Calculated properties

a-InGaZnO4 at a low density of 4.75 g/cm³, In atom (bonded to 5 O; 3.21 Å from the defect) at interstitial H (charge -1; as H on metal; nearest metals Ga at 1.6 Å, In at 2.3 Å, Zn at 2.7 Å, Ga at 3.0 Å and Ga at 3.0 Å) by r2SCAN (remark: not checked against measurements; a learned potential made the glass; usually not the lowest form at this charge; includes a lasting rearrangement of the glass; without the cell's charged background, about 0.2 eV higher per unit of positive charge; with the core hole its sign may differ) -> In 1s BE shift (initial state only) vs. mean In BE of the defect-free film -0.14 eV, initial-state contribution to the In 1s binding energy shift, referenced to the same atom with no defect present -0.12 eV
the gas-phase dissociative electron attachment e⁻ + RuOCl → RuCl + O⁻ by B2GP-PLYP-D3(BJ)//ωB97X-D3(BJ) (remark: not checked against measurements; a ground state's spin is unsure) -> thermodynamic threshold energy at 0 K 3.50 eV
wurtzite AlN with Ca on 16.7% of the cation sites and Ti on 16.7% of the cation sites, (0001) film at +2% biaxial strain, one quasi-random Al32Ca8Ti8N48 cell by r²SCAN+rVV10 -> effective coordination number of N 3.5, mean bond length around N 1.933 angstrom
dissociative attachment (e + MgO → Mg + O⁻, gas phase) by B2GP-PLYP-D3(BJ)//ωB97X-D3(BJ) (remark: not checked against measurements) -> thermodynamic threshold energy at 0 K 0.85 eV
a-HfO2 (6.7 OH/nm²), reaction O-H* + Hf(MeCp)2Me(OMe) → O-Hf(MeCp)2Me* + MeOH (Hf(MeCp)2Me(OMe) = methoxo(methyl)bis(methylcyclopentadienyl)hafnium) at a full inhibitor layer of bis(dimethylamino)dimethylsilane (bound by SiMe2(NMe2)2 + H* → SiC4H12N* + C2H7N; 1.7 per nm²), in-plane cell area 1.19 nm², pressure of the gas 10 Pa by transition-state theory on optB88-vdW//r²SCAN+rVV10 (remark: not checked against measurements; a product has no bond to the surface, and might desorb; a surface atom is drawn up, over an unknown barrier; from a constrained structure, not a true saddle; one patch of a glass that a learned potential made; with estimated vibrations) -> log10 of the reverse rate constant in s⁻¹ at 250 °C 5.4
aqueous cleavage of the Si-H bond of Si-H on the dimer of a nine-atom cage cut from Si(100) and capped with H (a cluster model of silicon) by water, associative mechanism, in pure water, 3 extra water molecules treated explicitly by r²SCAN-D4/SMD//B3LYP-D4 (remark: this method missed its lab check) -> Gibbs free energy barrier at 25 °C (largest rise from the reactants or any preceding minimum) 114.9 kJ mol⁻¹, per-bond log10 TST rate (rate in s⁻¹) in water alone at T = 25 °C -7.3
bixbyite Dy2O3, Ta interstitial by DD-RSH-CAM (remark: a lower state may be missing; spin-orbit coupling matters here, and is left out; less sure for a partly filled d or f shell; an unsure finite-size correction; a charge may not be stable; the host's gap may be too wide; this method missed its lab check) -> (5+/4+) defect level above the top of the valence band 3.66 eV, (5+/4+) defect level below the bottom of the conduction band 3.07 eV
dissociative electron attachment to gas-phase HCOCl yielding H⁻ and ClCO by B2GP-PLYP-D3(BJ)//ωB97X-D3(BJ) (remark: not checked against measurements) -> thermodynamic threshold energy at 0 K 3.27 eV
reaction Cu(hfac)2* → Cu(hfac)* + hfac* on Cu(111), hfac: hexafluoroacetylacetonate by RPBE//rev-vdW-DF2 (remark: this method puts whole depositions too far uphill) -> reaction energy E_rxn, non-interacting separate adsorbates -0.17 eV
diamond cubic Si (Fd-3m), interstitial Ge, net spin 0 μB at charge +2 and 1 μB at charge +1 by DD-r²SCAN (remark: one charge is never the lowest (negative U); from an extrapolated curve; such barriers missed their lab check, and real ones can be far lower) -> Marcus barrier height for electron trapping at the defect with charge +2 0.04 eV, hole capture barrier from Marcus theory (initial charge state +1) 0.37 eV
single Ir adatom on Ir(111) with 25% of the surface-layer atoms replaced by Ge by r²SCAN+rVV10 (remark: not checked against measurements; the adatom is metastable, as it's lower once it enters or rearranges the surface; the adatom is partly embedded, or the surface buckles under it; the added element's arrangement is assumed) -> ΔE_hop, easy direction 0.577 eV, energy barrier for the exchange mechanism with a surface atom 0.129 eV
clean (110) surface of molybdenum, C atom (in CO; bonded to O, and to 3 Mo of the surface; one of 2 alike) of the adsorbed product of the step Co(C5H5)(CO)* → Co(C5H5)* + CO* (earlier: CoCp(CO)2 dissociates at its bond to CO), coverage = 0.89/nm2 by PBEsol ΔSCF on r²SCAN+rVV10 geometries (remark: not checked against measurements; the product may have lower forms) -> C 1s CLS (ref. C bonded to O and Co in gaseous Co(C5H5)(CO)2, work function of the adsorbate-free surface added) -3.37 eV